Simulation summary

According to PBEsol+DMFT, SrTiIrGa in F-43m, #216 has a maximum PM-phase persistent d-shell moment of 0.051 μ_B and a largest unscreened (instantaneous) d-shell local moment of 1.673 μ_B. At the PBEsol+DMFT level, Ti6Mn4FeRu in I4/mmm shows a maximum PM-phase persistent d-shell moment of 0.464 μ_B, a largest unscreened (instantaneous) d-shell local moment of 1.956 μ_B and a quasiparticle mass enhancement 1/Z of 1.407. At the PBEsol+DMFT level, CoTeI in Pmmn (at 2 GPa) shows a maximum PM-phase persistent d-shell moment of 0.199 μ_B, a largest unscreened (instantaneous) d-shell local moment of 1.343 μ_B and a quasiparticle mass enhancement 1/Z of 1.503. At the PBEsol+DMFT level, Heusler Co2MnGa in Fm-3m shows a maximum PM-phase persistent d-shell moment of 3.290 μ_B and a largest unscreened (instantaneous) d-shell local moment of 3.503 μ_B. According to PBEsol+DMFT, Ti2FeIr2PtAl2 in P-4m2, #115 has a maximum PM-phase persistent d-shell moment of 0.590 μ_B, a largest unscreened (instantaneous) d-shell local moment of 1.736 μ_B and a quasiparticle mass enhancement 1/Z of 1.503. At the PBEsol+DMFT level, Co4HfGa3 in Im-3m, #229 shows a maximum PM-phase persistent d-shell moment of 0.197 μ_B, a largest unscreened (instantaneous) d-shell local moment of 1.393 μ_B and a quasiparticle mass enhancement 1/Z of 1.422. At the PBEsol+DMFT level, Ta2V2WRu in P4mm, #99 shows a maximum PM-phase persistent d-shell moment of 0.187 μ_B, a largest unscreened (instantaneous) d-shell local moment of 1.865 μ_B and a quasiparticle mass enhancement 1/Z of 1.132. At the PBEsol+DMFT level, Zr2TiPt3GeSi2 in Imm2, #44 ([010]–[001] shear strain: +2.25%) shows a maximum PM-phase persistent d-shell moment of 0.021 μ_B and a largest unscreened (instantaneous) d-shell local moment of 1.560 μ_B. According to PBEsol+DMFT, Cs2KRhF6 in Fm-3m, #225 has a maximum PM-phase persistent d-shell moment of 0.000 μ_B and a largest unscreened (instantaneous) d-shell local moment of 0.793 μ_B. At the PBEsol+DMFT level, L12 NiPt3 shows a maximum PM-phase persistent d-shell moment of 0.501 μ_B, a largest unscreened (instantaneous) d-shell local moment of 1.075 μ_B and a quasiparticle mass enhancement 1/Z of 1.773. At the PBEsol+DMFT level, antiperovskite Co3MgC in Pm-3m, #221 shows a maximum PM-phase persistent d-shell moment of 0.353 μ_B, a largest unscreened (instantaneous) d-shell local moment of 1.423 μ_B and a quasiparticle mass enhancement 1/Z of 1.918. According to PBEsol+DMFT, B19 MoRh in Pmma, #51 has a maximum PM-phase persistent d-shell moment of 0.102 μ_B, a largest unscreened (instantaneous) d-shell local moment of 1.787 μ_B and a quasiparticle mass enhancement 1/Z of 1.135. At the PBEsol+DMFT level, LaNi2SbAs in Cmcm, #63 shows a maximum PM-phase persistent d-shell moment of 0.033 μ_B, a largest unscreened (instantaneous) d-shell local moment of 0.948 μ_B and a quasiparticle mass enhancement 1/Z of 1.167. According to PBEsol+DMFT, MgRuAs in P-62m has a maximum PM-phase persistent d-shell moment of 0.093 μ_B, a largest unscreened (instantaneous) d-shell local moment of 1.408 μ_B and a quasiparticle mass enhancement 1/Z of 1.145. At the PBEsol+DMFT level, MnGa2Se4 in I-42m, #121 shows a maximum PM-phase persistent d-shell moment of 4.743 μ_B and a largest unscreened (instantaneous) d-shell local moment of 4.771 μ_B. At the PBEsol+DMFT level, TaCo5 in Cmmm, #65 shows a maximum PM-phase persistent d-shell moment of 0.553 μ_B, a largest unscreened (instantaneous) d-shell local moment of 1.541 μ_B and a quasiparticle mass enhancement 1/Z of 1.822.